[PBEsol] ordered Mg0.2Zn0.8O (No. 160): electron effective mass m* = 0.17 m_e
[PBEsol] ScGaN2 (P3m1), +3% biaxial strain in the (11-20) plane: electron effective mass m* = 0.21 m_e
[LDA] ScAl5N6 (R3): electron effective mass m* = 0.80 m_e
[r2SCAN+D3(BJ)] HfSSe (No. 156): electron effective mass m* = 0.55 m_e